Simulation summary

crystal	symmetry	case	functional	result
SrSO3	P2_1/m	(010) facet, 5.3 Å film	HSE06@PBE	calculated Eg (direct) 5.973 eV
LaMnNP	P4/nmm	substitutional Y impurity at the La site, 1 in 8	PBEsol+DMFT	largest persistent d-electron local moment in the paramagnet 1.168 μB; highest instantaneous on-site magnetic moment of the d electrons 2.165 μB
calcium zinc chloride (CaZnCl4)	I4_1/a	-	PBEsol	C44 12.63 GPa; highest phonon frequency at q = 0 for the cell used in the calculation 295.6 1/cm; ν (Hill average) 0.334; longitudinal wave velocity of the polycrystalline aggregate 4.565 km s⁻¹; isotropic aggregate VS 2.278 km s⁻¹; Debye temperature (elastic) 268.9 K
Sc-Au-Cu-Zn compound Sc3Au2CuZn3	P-62m	(10-10) facet, 6.1 Å film	HSE06	electron work function 3.43 eV
barium titanium oxide (Ba2Ti13O22)	Cmce	substitutional F impurity at the O site (site 5 of 7), 1 in 44	r2SCAN	cell parameter a 11.64 Å; unit-cell edge length b 10.02 Å; lattice constant c 14.10 Å; average of the 4 shortest interatomic distances from the doping site 2.193 Å; relative change in mean atomic volume 0.482 %
rubidium calcium vanadium chloride (RbCaVCl6)	P312	neutral native Rb interstitial, 27-atom cell, from the pure elements	PBEsol	formation energy -2.25 eV
stannite-type Cu2ZnGeSe4	-	substitutional Mg impurity at the Zn site, 1 in 4	r2SCAN0	calculated highest occupied to lowest unoccupied eigenvalue gap 1.730 eV
Zr5C4N	C2/m	neutral vacancy on the C sublattice (site 2 of 2), 30-atom cell	r2SCAN	average outward displacement of the defect's nearest neighbors 0.106 Å; largest displacement of a host atom 0.113 Å